Crystal & Symmetry & Functional & Shear modulus [GPa] & Young's modulus [GPa] \\
\hline
Sc3ZnAl7Ge & P-1 & DFT-r2SCAN & 71 & 170 \\
YPt & Cmcm & DFT-r2SCAN & 34 & 93 \\
Ra4PdPt4Cd & C2/m & DFT-PBEsol & 24 & 65 \\
CsK2P & P63mc & r2SCAN+rVV10 & 6 & 15 \\